Relaxed structures from a DFT study of these cases:
- a 2-atom Bi cluster on bare WC(0001), ending in W
- a single Bi adatom on bare WC(0001), ending in W
- a 3-atom Bi cluster on bare WC(0001), ending in W
- a 4-atom Bi cluster on bare WC(0001), ending in W

They can include metastable forms and reference structures, such as a clean host or a free molecule. Learned potentials proposed many of the starting structures, and made any amorphous part.

A slab (BiC36W48), relaxed in r2SCAN+rVV10 with the first 36 atoms held:
85
Lattice="10.0706 0 0 -5.0353 8.7213 0 0 0 27" pbc="T T F"
W 0 0 2
W 5.035 0 2
W 2.518 1.454 2
W 7.553 1.454 2
W 0 2.907 2
W 5.035 2.907 2
W -2.518 4.361 2
W 2.518 4.361 2
W 0 5.814 2
W 5.035 5.814 2
W -2.518 7.268 2
W 2.518 7.268 2
C 1.678 0 3.416
C 6.714 0 3.416
C -0.839 1.454 3.416
C 4.196 1.454 3.416
C 1.678 2.907 3.416
C 6.714 2.907 3.416
C -0.839 4.361 3.416
C 4.196 4.361 3.416
C -3.357 5.814 3.416
C 1.678 5.814 3.416
C -0.839 7.268 3.416
C 4.196 7.268 3.416
W 0 0 4.833
W 5.035 0 4.833
W 2.518 1.454 4.833
W 7.553 1.454 4.833
W 0 2.907 4.833
W 5.035 2.907 4.833
W -2.518 4.361 4.833
W 2.518 4.361 4.833
W 0 5.814 4.833
W 5.035 5.814 4.833
W -2.518 7.268 4.833
W 2.518 7.268 4.833
C 1.678 0.001 6.25
C -0.839 4.362 6.25
C 4.198 1.456 6.252
C 9.231 1.452 6.251
C 1.679 2.909 6.252
C 6.711 2.907 6.252
C 4.196 4.361 6.262
C 1.68 5.814 6.255
C 6.711 5.815 6.252
C -0.838 7.268 6.251
C 4.196 7.266 6.255
C 1.68 8.719 6.253
W 5.037 0.001 7.665
W 10.069 -0.001 7.666
W 2.518 1.452 7.663
W 7.551 1.452 7.665
W -0.003 2.906 7.661
W 5.032 2.912 7.679
W -2.517 4.359 7.663
W 2.518 4.36 7.678
W 0.001 5.815 7.666
W 5.036 5.814 7.678
W -2.515 7.27 7.661
W 2.518 7.267 7.676
C 1.683 0.006 9.096
C 4.196 1.453 9.1
C 9.228 1.452 9.095
C 1.665 2.888 9.08
C 6.713 2.907 9.1
C -0.847 4.359 9.097
C -3.334 5.816 9.08
C 1.676 5.823 9.109
C -0.837 7.27 9.095
C 4.189 7.273 9.108
C 1.68 8.719 9.106
C 4.188 4.374 9.155
W -0.013 2.902 10.446
W -2.507 7.277 10.446
W 0.01 0.016 10.453
W 5.035 0.001 10.451
W 2.512 1.456 10.45
W 7.552 1.454 10.451
W 5.053 2.876 10.473
W 2.427 4.33 10.489
W -2.517 4.367 10.451
W -0.018 5.814 10.453
W 5.108 5.879 10.489
W 2.514 7.274 10.477
Bi 3.885 4.903 12.768

A slab (BiC36W48), relaxed in r2SCAN+rVV10 with the first 36 atoms held:
85
Lattice="10.0706 0 0 -5.0353 8.7213 0 0 0 27" pbc="T T F"
W 0 0 2
W 5.035 0 2
W 2.518 1.454 2
W 7.553 1.454 2
W 0 2.907 2
W 5.035 2.907 2
W -2.518 4.361 2
W 2.518 4.361 2
W 0 5.814 2
W 5.035 5.814 2
W -2.518 7.268 2
W 2.518 7.268 2
C 1.678 0 3.416
C 6.714 0 3.416
C -0.839 1.454 3.416
C 4.196 1.454 3.416
C 1.678 2.907 3.416
C 6.714 2.907 3.416
C -0.839 4.361 3.416
C 4.196 4.361 3.416
C -3.357 5.814 3.416
C 1.678 5.814 3.416
C -0.839 7.268 3.416
C 4.196 7.268 3.416
W 0 0 4.833
W 5.035 0 4.833
W 2.518 1.454 4.833
W 7.553 1.454 4.833
W 0 2.907 4.833
W 5.035 2.907 4.833
W -2.518 4.361 4.833
W 2.518 4.361 4.833
W 0 5.814 4.833
W 5.035 5.814 4.833
W -2.518 7.268 4.833
W 2.518 7.268 4.833
C 1.677 0.001 6.255
C 6.714 0.003 6.252
C -0.84 1.454 6.262
C 4.194 1.454 6.254
C 1.677 2.906 6.255
C 6.714 2.905 6.252
C -0.838 4.359 6.253
C 4.195 4.359 6.252
C -3.356 5.814 6.25
C 1.68 5.814 6.25
C -0.84 7.269 6.251
C 4.197 7.269 6.252
W -0.001 0 7.679
W 5.035 0.002 7.665
W 2.517 1.454 7.676
W 7.558 1.454 7.679
W -0.001 2.907 7.679
W 5.035 2.905 7.665
W 2.518 4.359 7.666
W 7.551 4.36 7.664
W 0.001 5.817 7.661
W 5.036 5.811 7.661
W -2.517 7.269 7.666
W 2.516 7.268 7.664
C 1.687 0.002 9.108
C 6.714 0.001 9.101
C 4.193 1.454 9.107
C 1.687 2.905 9.109
C 6.714 2.906 9.101
C -0.85 4.382 9.081
C 4.197 4.357 9.096
C -3.353 5.807 9.097
C 1.682 5.821 9.098
C 4.186 7.247 9.081
C -0.839 7.271 9.096
C -0.825 1.454 9.157
W 0.002 5.828 10.446
W 5.037 5.801 10.446
W 5.036 0 10.451
W 2.526 1.453 10.478
W 7.516 1.453 10.475
W 5.036 2.908 10.452
W 0.019 3.002 10.49
W -2.513 4.365 10.451
W 2.526 4.377 10.454
W -2.509 7.253 10.453
W 2.523 7.264 10.451
W 5.053 8.629 10.49
Bi -0.206 1.46 12.771

A slab (BiC36W48), relaxed in RPBE with the first 36 atoms held:
85
Lattice="10.0706 0 0 -5.0353 8.7213 0 0 0 27" pbc="T T F"
W 0 0 2
W 5.035 0 2
W 2.518 1.454 2
W 7.553 1.454 2
W 0 2.907 2
W 5.035 2.907 2
W -2.518 4.361 2
W 2.518 4.361 2
W 0 5.814 2
W 5.035 5.814 2
W -2.518 7.268 2
W 2.518 7.268 2
C 1.678 0 3.416
C 6.714 0 3.416
C -0.839 1.454 3.416
C 4.196 1.454 3.416
C 1.678 2.907 3.416
C 6.714 2.907 3.416
C -0.839 4.361 3.416
C 4.196 4.361 3.416
C -3.357 5.814 3.416
C 1.678 5.814 3.416
C -0.839 7.268 3.416
C 4.196 7.268 3.416
W 0 0 4.833
W 5.035 0 4.833
W 2.518 1.454 4.833
W 7.553 1.454 4.833
W 0 2.907 4.833
W 5.035 2.907 4.833
W -2.518 4.361 4.833
W 2.518 4.361 4.833
W 0 5.814 4.833
W 5.035 5.814 4.833
W -2.518 7.268 4.833
W 2.518 7.268 4.833
C 1.677 0.001 6.274
C 6.714 0.003 6.271
C -0.84 1.454 6.28
C 4.194 1.454 6.273
C 1.678 2.907 6.274
C 6.714 2.905 6.271
C -0.838 4.359 6.271
C 4.195 4.36 6.271
C -3.356 5.814 6.269
C 1.68 5.814 6.269
C -0.84 7.269 6.27
C 4.198 7.269 6.272
W 0 0 7.713
W 5.035 0.002 7.7
W 2.517 1.454 7.71
W 7.557 1.454 7.713
W 0 2.907 7.713
W 5.035 2.905 7.7
W 2.518 4.359 7.701
W 7.552 4.36 7.699
W 0.001 5.817 7.696
W 5.036 5.812 7.696
W -2.518 7.269 7.701
W 2.516 7.269 7.699
C -0.848 4.378 9.136
C 4.196 4.358 9.149
C -0.839 7.271 9.148
C 4.187 7.251 9.136
C 1.686 0.003 9.161
C 6.714 0.001 9.153
C -0.825 1.454 9.209
C 4.192 1.454 9.159
C 1.686 2.905 9.161
C 6.714 2.907 9.153
C 1.681 5.822 9.15
C 6.717 5.807 9.15
W 5.035 -0.001 10.517
W 2.523 1.454 10.544
W 7.515 1.454 10.542
W 5.035 2.908 10.517
W -2.513 4.363 10.519
W 2.524 4.376 10.52
W 0.002 5.826 10.513
W 5.037 5.803 10.513
W -2.511 7.253 10.52
W 2.522 7.266 10.519
W 0.02 2.994 10.558
W 5.055 8.635 10.558
Bi -0.262 1.454 12.89

A slab (BiC36W48), relaxed in PBEsol with the first 36 atoms held:
85
Lattice="10.0706 0 0 -5.0353 8.7213 0 0 0 27" pbc="T T F"
W 0 0 2
W 5.035 0 2
W 2.518 1.454 2
W 7.553 1.454 2
W 0 2.907 2
W 5.035 2.907 2
W -2.518 4.361 2
W 2.518 4.361 2
W 0 5.814 2
W 5.035 5.814 2
W -2.518 7.268 2
W 2.518 7.268 2
C 1.678 0 3.416
C 6.714 0 3.416
C -0.839 1.454 3.416
C 4.196 1.454 3.416
C 1.678 2.907 3.416
C 6.714 2.907 3.416
C -0.839 4.361 3.416
C 4.196 4.361 3.416
C -3.357 5.814 3.416
C 1.678 5.814 3.416
C -0.839 7.268 3.416
C 4.196 7.268 3.416
W 0 0 4.833
W 5.035 0 4.833
W 2.518 1.454 4.833
W 7.553 1.454 4.833
W 0 2.907 4.833
W 5.035 2.907 4.833
W -2.518 4.361 4.833
W 2.518 4.361 4.833
W 0 5.814 4.833
W 5.035 5.814 4.833
W -2.518 7.268 4.833
W 2.518 7.268 4.833
C 1.678 0.001 6.249
C 6.714 0.003 6.247
C 4.194 1.454 6.248
C 1.678 2.907 6.249
C 6.714 2.905 6.247
C -0.838 4.359 6.247
C 4.196 4.359 6.246
C -3.356 5.814 6.245
C 1.679 5.814 6.245
C -0.84 7.269 6.246
C 4.198 7.269 6.247
C -0.84 1.454 6.256
W -0.001 0 7.669
W 5.035 0.002 7.657
W 2.517 1.454 7.667
W 7.558 1.454 7.671
W -0.001 2.908 7.669
W 5.035 2.905 7.657
W 2.518 4.359 7.657
W 7.551 4.36 7.656
W 0.001 5.817 7.653
W 5.036 5.811 7.653
W -2.517 7.269 7.657
W 2.516 7.268 7.656
C 1.687 0.003 9.093
C 6.714 -0.001 9.087
C -0.825 1.453 9.143
C 4.192 1.454 9.095
C 1.687 2.905 9.093
C 6.714 2.908 9.087
C -0.849 4.38 9.07
C 4.197 4.357 9.083
C 1.681 5.821 9.085
C 6.716 5.807 9.085
C 4.186 7.249 9.07
C -0.839 7.272 9.083
W 5.036 2.909 10.431
W -2.515 4.365 10.432
W 2.524 4.375 10.433
W 0.001 5.827 10.427
W 5.037 5.802 10.427
W -2.511 7.253 10.433
W 2.52 7.264 10.432
W 0.001 8.72 10.431
W 2.523 1.454 10.457
W 7.514 1.454 10.455
W 0.025 3 10.465
W 5.061 8.628 10.466
Bi -0.337 1.45 12.734

A slab (Bi2C36W48), relaxed in r2SCAN+rVV10 with the first 36 atoms held:
86
Lattice="10.0706 0 0 -5.0353 8.7213 0 0 0 27" pbc="T T F"
W 0 0 2
W 5.035 0 2
W 2.518 1.454 2
W 7.553 1.454 2
W 0 2.907 2
W 5.035 2.907 2
W -2.518 4.361 2
W 2.518 4.361 2
W 0 5.814 2
W 5.035 5.814 2
W -2.518 7.268 2
W 2.518 7.268 2
C 1.678 0 3.416
C 6.714 0 3.416
C -0.839 1.454 3.416
C 4.196 1.454 3.416
C 1.678 2.907 3.416
C 6.714 2.907 3.416
C -0.839 4.361 3.416
C 4.196 4.361 3.416
C -3.357 5.814 3.416
C 1.678 5.814 3.416
C -0.839 7.268 3.416
C 4.196 7.268 3.416
W 0 0 4.833
W 5.035 0 4.833
W 2.518 1.454 4.833
W 7.553 1.454 4.833
W 0 2.907 4.833
W 5.035 2.907 4.833
W -2.518 4.361 4.833
W 2.518 4.361 4.833
W 0 5.814 4.833
W 5.035 5.814 4.833
W -2.518 7.268 4.833
W 2.518 7.268 4.833
C 6.713 2.906 6.248
C -0.841 7.267 6.248
C 1.677 0.001 6.255
C -0.837 1.453 6.255
C 4.194 1.454 6.251
C 1.679 2.909 6.258
C -0.839 4.359 6.25
C 4.194 4.364 6.253
C 1.682 5.815 6.252
C 6.711 5.815 6.252
C 4.197 7.269 6.263
C 1.681 8.72 6.252
W 0 0 7.683
W 2.519 1.454 7.671
W 7.553 1.453 7.666
W -0.001 2.909 7.671
W 5.035 2.91 7.659
W 2.515 4.356 7.678
W 7.549 4.362 7.657
W 0.002 5.816 7.659
W 5.031 5.817 7.679
W -2.518 7.268 7.666
W 2.522 7.266 7.679
W 0.003 8.719 7.657
C 6.715 0.005 9.092
C 4.222 1.45 9.072
C 9.219 1.459 9.097
C 6.707 2.904 9.096
C -0.855 4.382 9.072
C 4.187 4.354 9.096
C -3.354 5.818 9.092
C 1.677 5.804 9.096
C -0.839 7.261 9.096
C -3.346 8.713 9.097
C 1.673 2.899 9.151
C 4.199 7.273 9.166
W 5.027 2.897 10.444
W 7.546 4.359 10.439
W -0.005 5.802 10.444
W 0.002 8.715 10.439
W 0.048 0.083 10.493
W 2.59 1.399 10.473
W 7.522 1.458 10.457
W -0.084 2.943 10.473
W 2.527 4.377 10.477
W 5.065 5.758 10.484
W -2.498 7.244 10.457
W 2.454 7.265 10.484
Bi 1.188 2.057 12.789
Bi 4.263 7.383 12.758

A slab (Bi2C36W48), relaxed in r2SCAN+rVV10 with the first 36 atoms held:
86
Lattice="10.0706 0 0 -5.0353 8.7213 0 0 0 27" pbc="T T F"
W 0 0 2
W 5.035 0 2
W 2.518 1.454 2
W 7.553 1.454 2
W 0 2.907 2
W 5.035 2.907 2
W -2.518 4.361 2
W 2.518 4.361 2
W 0 5.814 2
W 5.035 5.814 2
W -2.518 7.268 2
W 2.518 7.268 2
C 1.678 0 3.416
C 6.714 0 3.416
C -0.839 1.454 3.416
C 4.196 1.454 3.416
C 1.678 2.907 3.416
C 6.714 2.907 3.416
C -0.839 4.361 3.416
C 4.196 4.361 3.416
C -3.357 5.814 3.416
C 1.678 5.814 3.416
C -0.839 7.268 3.416
C 4.196 7.268 3.416
W 0 0 4.833
W 5.035 0 4.833
W 2.518 1.454 4.833
W 7.553 1.454 4.833
W 0 2.907 4.833
W 5.035 2.907 4.833
W -2.518 4.361 4.833
W 2.518 4.361 4.833
W 0 5.814 4.833
W 5.035 5.814 4.833
W -2.518 7.268 4.833
W 2.518 7.268 4.833
C 1.678 2.906 6.248
C 1.678 5.816 6.248
C 6.715 0.003 6.252
C 4.197 1.455 6.251
C 9.23 1.452 6.251
C 6.715 2.91 6.261
C -0.844 4.361 6.252
C 4.196 4.361 6.252
C -3.355 5.812 6.261
C -0.84 7.27 6.251
C 4.197 7.267 6.251
C -3.355 8.719 6.252
W 5.037 0.002 7.667
W 2.517 1.451 7.662
W 7.553 1.456 7.676
W -0.001 2.907 7.661
W 5.035 2.906 7.675
W 2.513 4.361 7.657
W 7.548 4.361 7.688
W -0.001 5.815 7.661
W 5.035 5.816 7.675
W -2.517 7.266 7.676
W 2.517 7.271 7.662
W -5.033 8.719 7.667
C 6.71 0.002 9.098
C -0.819 1.45 9.086
C 4.197 1.445 9.095
C 1.67 2.905 9.09
C -0.83 4.361 9.089
C 4.176 4.361 9.065
C 1.67 5.817 9.09
C -0.82 7.271 9.086
C 4.197 7.277 9.095
C -3.361 8.72 9.098
C 6.7 2.901 9.157
C 6.7 5.82 9.157
W 2.511 1.459 10.447
W 0.003 2.906 10.447
W 2.5 4.361 10.439
W 0.003 5.816 10.447
W 2.511 7.263 10.447
W 0.003 0.007 10.458
W 7.619 1.403 10.477
W 4.934 2.919 10.482
W -2.464 4.36 10.491
W 4.934 5.802 10.482
W -2.452 7.318 10.477
W 0.003 8.715 10.458
Bi 6.543 2.677 12.779
Bi 6.544 6.039 12.779

A slab (Bi2C36W48), relaxed in RPBE with the first 36 atoms held:
86
Lattice="10.0706 0 0 -5.0353 8.7213 0 0 0 27" pbc="T T F"
W 0 0 2
W 5.035 0 2
W 2.518 1.454 2
W 7.553 1.454 2
W 0 2.907 2
W 5.035 2.907 2
W -2.518 4.361 2
W 2.518 4.361 2
W 0 5.814 2
W 5.035 5.814 2
W -2.518 7.268 2
W 2.518 7.268 2
C 1.678 0 3.416
C 6.714 0 3.416
C -0.839 1.454 3.416
C 4.196 1.454 3.416
C 1.678 2.907 3.416
C 6.714 2.907 3.416
C -0.839 4.361 3.416
C 4.196 4.361 3.416
C -3.357 5.814 3.416
C 1.678 5.814 3.416
C -0.839 7.268 3.416
C 4.196 7.268 3.416
W 0 0 4.833
W 5.035 0 4.833
W 2.518 1.454 4.833
W 7.553 1.454 4.833
W 0 2.907 4.833
W 5.035 2.907 4.833
W -2.518 4.361 4.833
W 2.518 4.361 4.833
W 0 5.814 4.833
W 5.035 5.814 4.833
W -2.518 7.268 4.833
W 2.518 7.268 4.833
C 6.715 0.002 6.271
C 4.197 1.455 6.27
C 9.23 1.452 6.271
C 1.678 2.906 6.268
C 6.715 2.91 6.279
C -0.844 4.361 6.271
C 4.197 4.361 6.271
C -3.355 5.812 6.279
C 1.678 5.816 6.268
C -0.84 7.27 6.271
C 4.197 7.266 6.27
C -3.356 8.719 6.271
W 5.037 0.002 7.701
W 2.517 1.451 7.697
W 7.553 1.456 7.71
W -0.001 2.907 7.696
W 5.036 2.906 7.71
W 2.514 4.361 7.692
W 7.548 4.361 7.723
W -0.001 5.814 7.696
W 5.036 5.816 7.71
W -2.518 7.266 7.71
W 2.517 7.27 7.697
W -5.034 8.72 7.701
C 6.71 0.002 9.15
C 4.198 1.446 9.149
C -0.822 1.451 9.138
C 1.671 2.905 9.142
C -0.834 4.361 9.145
C 4.18 4.361 9.121
C 1.671 5.816 9.142
C -0.823 7.271 9.138
C 4.198 7.275 9.148
C -3.361 8.72 9.149
C 6.701 2.902 9.209
C 6.701 5.819 9.209
W 0.004 0.006 10.523
W 7.614 1.404 10.545
W 2.512 1.459 10.513
W 0.003 2.905 10.513
W 2.503 4.361 10.505
W 0.003 5.816 10.513
W -2.456 7.317 10.544
W 2.512 7.263 10.513
W 0.004 8.716 10.523
W 4.943 2.917 10.55
W -2.467 4.361 10.564
W 4.943 5.804 10.55
Bi 6.554 2.662 12.906
Bi 6.553 6.056 12.906

A slab (Bi2C36W48), relaxed in PBEsol with the first 36 atoms held:
86
Lattice="10.0706 0 0 -5.0353 8.7213 0 0 0 27" pbc="T T F"
W 0 0 2
W 5.035 0 2
W 2.518 1.454 2
W 7.553 1.454 2
W 0 2.907 2
W 5.035 2.907 2
W -2.518 4.361 2
W 2.518 4.361 2
W 0 5.814 2
W 5.035 5.814 2
W -2.518 7.268 2
W 2.518 7.268 2
C 1.678 0 3.416
C 6.714 0 3.416
C -0.839 1.454 3.416
C 4.196 1.454 3.416
C 1.678 2.907 3.416
C 6.714 2.907 3.416
C -0.839 4.361 3.416
C 4.196 4.361 3.416
C -3.357 5.814 3.416
C 1.678 5.814 3.416
C -0.839 7.268 3.416
C 4.196 7.268 3.416
W 0 0 4.833
W 5.035 0 4.833
W 2.518 1.454 4.833
W 7.553 1.454 4.833
W 0 2.907 4.833
W 5.035 2.907 4.833
W -2.518 4.361 4.833
W 2.518 4.361 4.833
W 0 5.814 4.833
W 5.035 5.814 4.833
W -2.518 7.268 4.833
W 2.518 7.268 4.833
C 6.715 0.002 6.246
C 4.197 1.455 6.246
C 9.23 1.452 6.246
C 1.678 2.906 6.244
C -0.844 4.361 6.247
C 4.196 4.361 6.247
C 1.678 5.816 6.244
C -0.84 7.27 6.246
C 4.197 7.266 6.246
C -3.355 8.719 6.246
C 6.715 2.91 6.255
C -3.355 5.812 6.255
W 2.513 4.361 7.649
W 5.037 0.002 7.658
W 2.517 1.451 7.654
W 7.553 1.455 7.666
W -0.001 2.907 7.653
W 5.035 2.905 7.666
W 7.549 4.361 7.678
W -0.001 5.815 7.653
W 5.035 5.816 7.666
W -2.517 7.266 7.666
W 2.517 7.27 7.654
W -5.034 8.72 7.658
C 1.673 -0.001 9.085
C 6.708 0.001 9.085
C 4.197 1.444 9.084
C -0.821 1.452 9.074
C 1.671 2.905 9.079
C 6.699 2.9 9.142
C -0.83 4.361 9.077
C 4.178 4.361 9.055
C 1.671 5.817 9.079
C 6.699 5.821 9.142
C -0.821 7.27 9.074
C 4.197 7.277 9.084
W 0.004 0.007 10.438
W 2.512 1.458 10.428
W 0.003 2.905 10.429
W 2.503 4.361 10.42
W 0.003 5.817 10.429
W 2.513 7.263 10.428
W 0.003 8.715 10.438
W 7.615 1.401 10.456
W 4.938 2.919 10.462
W -2.464 4.361 10.468
W 4.938 5.803 10.462
W -2.456 7.32 10.456
Bi 6.571 2.698 12.75
Bi 6.571 6.022 12.75

A slab (Bi3C36W48), relaxed in r2SCAN+rVV10 with the first 36 atoms held:
87
Lattice="10.0706 0 0 -5.0353 8.7213 0 0 0 27" pbc="T T F"
W 0 0 2
W 5.035 0 2
W 2.518 1.454 2
W 7.553 1.454 2
W 0 2.907 2
W 5.035 2.907 2
W -2.518 4.361 2
W 2.518 4.361 2
W 0 5.814 2
W 5.035 5.814 2
W -2.518 7.268 2
W 2.518 7.268 2
C 1.678 0 3.416
C 6.714 0 3.416
C -0.839 1.454 3.416
C 4.196 1.454 3.416
C 1.678 2.907 3.416
C 6.714 2.907 3.416
C -0.839 4.361 3.416
C 4.196 4.361 3.416
C -3.357 5.814 3.416
C 1.678 5.814 3.416
C -0.839 7.268 3.416
C 4.196 7.268 3.416
W 0 0 4.833
W 5.035 0 4.833
W 2.518 1.454 4.833
W 7.553 1.454 4.833
W 0 2.907 4.833
W 5.035 2.907 4.833
W -2.518 4.361 4.833
W 2.518 4.361 4.833
W 0 5.814 4.833
W 5.035 5.814 4.833
W -2.518 7.268 4.833
W 2.518 7.268 4.833
C 1.68 0.003 6.25
C -3.356 5.815 6.247
C 4.196 7.269 6.247
C -0.842 1.458 6.25
C 4.197 1.454 6.256
C 1.678 2.908 6.256
C 6.712 2.906 6.259
C -0.842 4.359 6.253
C 4.194 4.358 6.254
C 1.678 5.812 6.259
C -0.834 7.267 6.25
C 1.678 8.719 6.253
W 0 0.004 7.654
W 5.034 0.002 7.673
W 2.519 1.456 7.672
W 7.55 1.452 7.673
W 0.002 2.907 7.673
W 5.038 2.906 7.676
W 2.515 4.363 7.676
W 7.551 4.358 7.669
W 0 5.811 7.673
W 5.036 5.816 7.658
W -2.514 7.27 7.654
W 2.517 7.265 7.669
C 4.199 1.448 9.128
C -0.835 1.464 9.096
C 1.672 2.907 9.128
C 6.726 2.902 9.143
C -0.846 4.337 9.089
C 4.204 4.374 9.091
C -3.366 5.832 9.079
C 1.668 5.823 9.143
C -0.832 7.276 9.096
C 4.216 7.269 9.079
C -3.365 8.708 9.074
C 1.661 8.704 9.089
W 0.017 0.003 10.433
W 5.061 5.858 10.441
W -2.524 7.284 10.434
W 2.496 1.416 10.473
W 7.567 1.381 10.48
W -0.035 2.904 10.47
W 4.995 2.942 10.477
W 2.568 4.343 10.477
W -2.517 4.425 10.469
W -0.07 5.79 10.48
W 2.572 7.301 10.468
W 0.015 8.689 10.47
Bi 6.846 2.855 12.769
Bi 1.567 5.903 12.769
Bi 3.294 2.798 12.861

A slab (Bi3C36W48), relaxed in RPBE with the first 36 atoms held:
87
Lattice="10.0706 0 0 -5.0353 8.7213 0 0 0 27" pbc="T T F"
W 0 0 2
W 5.035 0 2
W 2.518 1.454 2
W 7.553 1.454 2
W 0 2.907 2
W 5.035 2.907 2
W -2.518 4.361 2
W 2.518 4.361 2
W 0 5.814 2
W 5.035 5.814 2
W -2.518 7.268 2
W 2.518 7.268 2
C 1.678 0 3.416
C 6.714 0 3.416
C -0.839 1.454 3.416
C 4.196 1.454 3.416
C 1.678 2.907 3.416
C 6.714 2.907 3.416
C -0.839 4.361 3.416
C 4.196 4.361 3.416
C -3.357 5.814 3.416
C 1.678 5.814 3.416
C -0.839 7.268 3.416
C 4.196 7.268 3.416
W 0 0 4.833
W 5.035 0 4.833
W 2.518 1.454 4.833
W 7.553 1.454 4.833
W 0 2.907 4.833
W 5.035 2.907 4.833
W -2.518 4.361 4.833
W 2.518 4.361 4.833
W 0 5.814 4.833
W 5.035 5.814 4.833
W -2.518 7.268 4.833
W 2.518 7.268 4.833
C 1.68 0.002 6.268
C -0.842 1.458 6.269
C 4.197 1.454 6.275
C 1.679 2.908 6.275
C 6.712 2.906 6.277
C -0.841 4.36 6.272
C 4.194 4.357 6.273
C -3.356 5.815 6.267
C 1.679 5.812 6.277
C -0.834 7.267 6.269
C 4.196 7.269 6.267
C 1.679 8.719 6.271
W -0.001 0.004 7.689
W 5.034 0.002 7.707
W 2.519 1.456 7.707
W 7.551 1.453 7.707
W 0.002 2.907 7.707
W 5.038 2.906 7.712
W 2.516 4.363 7.712
W 7.551 4.358 7.704
W 0.001 5.812 7.707
W 5.036 5.815 7.693
W -2.514 7.269 7.689
W 2.516 7.265 7.704
C -0.837 1.463 9.148
C -0.845 4.34 9.142
C 4.202 4.372 9.149
C -3.367 5.829 9.133
C -0.832 7.275 9.148
C 4.214 7.267 9.133
C -3.364 8.708 9.127
C 1.663 8.706 9.142
C 4.2 1.45 9.179
C 1.673 2.909 9.179
C 6.724 2.903 9.194
C 1.669 5.821 9.194
W 0.015 0.003 10.499
W 2.496 1.416 10.54
W 7.567 1.387 10.547
W -0.032 2.904 10.536
W -2.515 4.422 10.535
W -0.065 5.793 10.547
W 5.057 5.853 10.51
W -2.522 7.282 10.499
W 2.569 7.301 10.535
W 0.013 8.692 10.536
W 4.998 2.937 10.551
W 2.562 4.343 10.551
Bi 6.855 2.857 12.894
Bi 1.564 5.911 12.894
Bi 3.286 2.784 12.986

A slab (Bi3C36W48), relaxed in PBEsol with the first 36 atoms held:
87
Lattice="10.0706 0 0 -5.0353 8.7213 0 0 0 27" pbc="T T F"
W 0 0 2
W 5.035 0 2
W 2.518 1.454 2
W 7.553 1.454 2
W 0 2.907 2
W 5.035 2.907 2
W -2.518 4.361 2
W 2.518 4.361 2
W 0 5.814 2
W 5.035 5.814 2
W -2.518 7.268 2
W 2.518 7.268 2
C 1.678 0 3.416
C 6.714 0 3.416
C -0.839 1.454 3.416
C 4.196 1.454 3.416
C 1.678 2.907 3.416
C 6.714 2.907 3.416
C -0.839 4.361 3.416
C 4.196 4.361 3.416
C -3.357 5.814 3.416
C 1.678 5.814 3.416
C -0.839 7.268 3.416
C 4.196 7.268 3.416
W 0 0 4.833
W 5.035 0 4.833
W 2.518 1.454 4.833
W 7.553 1.454 4.833
W 0 2.907 4.833
W 5.035 2.907 4.833
W -2.518 4.361 4.833
W 2.518 4.361 4.833
W 0 5.814 4.833
W 5.035 5.814 4.833
W -2.518 7.268 4.833
W 2.518 7.268 4.833
C 1.68 0.003 6.245
C -0.842 1.457 6.245
C -0.842 4.359 6.247
C 4.194 4.358 6.248
C -3.356 5.815 6.242
C -0.835 7.267 6.245
C 4.196 7.269 6.242
C 1.679 8.719 6.247
C 4.197 1.454 6.251
C 1.678 2.908 6.251
C 6.712 2.906 6.253
C 1.679 5.813 6.253
W -0.001 0.004 7.646
W 5.036 5.816 7.65
W -2.514 7.269 7.646
W 5.034 0.002 7.664
W 2.518 1.455 7.663
W 7.551 1.452 7.664
W 0.002 2.907 7.664
W 5.038 2.906 7.666
W 2.515 4.363 7.666
W 7.551 4.359 7.661
W 0 5.812 7.664
W 2.517 7.265 7.661
C 4.199 1.448 9.113
C -0.835 1.464 9.085
C 1.672 2.907 9.113
C 6.727 2.902 9.128
C -0.844 4.338 9.077
C 4.205 4.376 9.079
C 1.668 5.823 9.128
C 6.703 5.83 9.069
C -0.833 7.276 9.085
C 4.215 7.267 9.069
C -3.365 8.707 9.063
C 1.661 8.706 9.077
W 0.015 0.003 10.416
W -2.514 4.424 10.449
W 5.059 5.855 10.427
W -2.523 7.282 10.416
W 2.571 7.303 10.449
W 2.496 1.416 10.453
W 7.568 1.382 10.458
W -0.031 2.903 10.452
W 4.996 2.939 10.453
W 2.565 4.343 10.453
W -0.069 5.792 10.458
W 0.011 8.693 10.452
Bi 6.819 2.856 12.741
Bi 1.581 5.88 12.741
Bi 3.299 2.807 12.832
